* thermal ALD of TiSi on Si-terminated TiSi(210) (axes b < c < a) from TiBr4, then SiCl4, then H2, doses: 10 Pa for 2 s then 100 Pa for 10 s then 100 Pa for 10 s, with 5 s purges: a mean-field microkinetic model on RPBE//rev-vdW-DF2 (worse than guessing on published processes) (remark: this model missed its lab check; no growth of TiSi; that may be false, as this functional puts deposition too far uphill; not yet steady) net number of Si atoms deposited per unit area per cycle at 300 °C 0.00 atoms/nm², net number of Ti atoms deposited per unit area per cycle at 300 °C 0.00 atoms/nm²
* thermal ALD of WSi2 on Si-terminated tetragonal WSi2(112) from WOCl4, then Si3H8, doses: 10 Pa for 2 s then 100 Pa for 10 s, with 5 s purges: a mean-field microkinetic model on rev-vdW-DF2 (worse than guessing on published processes) (remark: this model missed its lab check; some by-products' volatility is assumed; saturation is unsure, as dense layers rebuild the surface; no growth of WSi2, with solid SiO2 favoured; that may be false, as this functional puts deposition too far uphill) net number of Si atoms deposited per unit area per cycle at 100 °C 0.00 atoms/nm², net number of W atoms deposited per unit area per cycle at 100 °C 0.00 atoms/nm², net number of Si atoms deposited per unit area per cycle at 300 °C 0.00 atoms/nm², net number of W atoms deposited per unit area per cycle at 300 °C 0.00 atoms/nm², net number of Si atoms deposited per unit area per cycle at 400 °C 0.00 atoms/nm², net number of W atoms deposited per unit area per cycle at 400 °C 0.00 atoms/nm²
* thermal ALD, film: TaSi2, starting surface: TaSi2(10-12), Si-terminated, pulse sequence: TaF5, SiH2Cl2, doses: 10 Pa for 2 s then 100 Pa for 10 s, with 5 s purges: a mean-field microkinetic model on rev-vdW-DF2 (worse than guessing on published processes) (remark: this model missed its lab check; some by-products' volatility is assumed; saturation is unsure, as dense layers rebuild the surface; no growth of TaSi2; that may be false, as this functional puts deposition too far uphill; not yet steady) net number of Si atoms deposited per unit area per cycle at 100 °C 0.0068 atoms/nm², net number of Ta atoms deposited per unit area per cycle at 100 °C 0.00 atoms/nm²
* TiSi2 growth on the Si-terminated (111) surface of C54-phase TiSi2 by thermal ALD (Ti(C6H6)2 first, SiH2Cl2 second), doses: 10 Pa for 2 s then 100 Pa for 10 s, with 5 s purges: a mean-field microkinetic model on r2SCAN+rVV10//rev-vdW-DF2 (worse than guessing on published processes) (remark: this model missed its lab check; the model has no sink for the precursor's carbon, so any that stays limits growth; saturation is unsure, as dense layers rebuild the surface; no growth of TiSi2, with solid SiC favoured; that may be false, as this functional puts deposition too far uphill) net number of Si atoms deposited per unit area per cycle at 300 °C 0.00 atoms/nm², net number of Ti atoms deposited per unit area per cycle at 300 °C 0.00 atoms/nm², net number of Si atoms deposited per unit area per cycle at 400 °C 0.00 atoms/nm², net number of Ti atoms deposited per unit area per cycle at 400 °C 0.00 atoms/nm²